When V4Se4Br3Cl in Cm, no. 8 is calculated with r2SCAN+D3(BJ), the net magnetization is 0.67 μB/atom. When BaSr2CaS4 in Cmmm, no. 65 is calculated with vdW-DF2, the energy of mixing ΔE_mix (reference states: BaSr3S4 and BaCa3S4, both in space group Cmmm) is -5.021 meV atom⁻¹. When InAl2PAs2 in Cm is calculated with DFT (PBEsol) (remark: doubtful), the hole effective mass (harmonic mean over directions) is 0.220 m0. Experiment gives unstrained P (black phosphorus, Cmce) a band gap of 0.3 eV (direct). When black P in Cmce (-0.75% uniaxial strain along [100]) is calculated with SCAN+rVV10 (remark: doubtful: the gap is so narrow that the bands may be crossed or inverted), the computed direct band gap is 0.096 eV. When CdZnGa4O8 in R3m, no. 160 is calculated with PET-MAD-S 1.6 (machine-learned potential), the elastic tensor component C44 is 48.46 GPa, the Poisson's ratio νH in the Hill approximation is 0.354, the aggregate compressional wave velocity VP is 6.370 km/s, the transverse elastic wave velocity in the polycrystal is 3.028 km/s and the Debye temperature from elastic wave velocities is 457.0 K. When BaSrOsH6 in F-43m, no. 216 is calculated with HSE06 hybrid DFT, the electron effective mass m* is 0.97 m0. We ran DFT (PBEsol) on BaAu2SiTe3Se in P1, no. 1 and found that its cell volume per atom is 29.8 Å³/atom. We ran DFT (PBEsol) on Nb2GaP in R-3m, no. 166 (using the Zr2GaP cell parameters) and found that its ρ(300 K) is 70.3 μΩ cm. We ran PET-MAD-S 1.6 (machine-learned potential) on TaW2Mo3 in P4/mmm, no. 123 and found that its elastic tensor component C44 is 94.61 GPa, its Poisson's ratio νH in the Hill approximation is 0.293, its aggregate compressional wave velocity VP is 4.865 km/s, its transverse elastic wave velocity in the polycrystal is 2.634 km/s and its Debye temperature from elastic wave velocities is 346.1 K. When TaNb2HfN4 in Pmm2, no. 25 is calculated with optB88-vdW, the density of states within about 0.2 eV of the Fermi energy is 0.411 states/eV per atom. As measured, AuCu (tetra-auricupride, P4/mmm) has a density of 15.03 g/cm³. When AuCu in Pmma, no. 51 is calculated with r2SCAN meta-GGA, the volumetric mass density is 14.88 g/cm3, the average distance from each atom to its closest neighbor is 2.659 angstrom, the lattice parameter along the a axis is 4.524 angstrom, the unit-cell parameter b is 2.798 angstrom, the cell length c is 4.595 angstrom and the closest interatomic contact involving gold is 2.659 angstrom. When GaAl3P2NAs in Pm, no. 6 is calculated with r2SCAN+D3(BJ) (remark: doubtful: the gap is so narrow that the bands may be crossed or inverted), the computed band-gap energy is 0.07 eV.